First-principles data

We ran DFT-HSE06 on Ti2ON2 (P1) and found that its calculated smallest direct gap is 2.10 eV.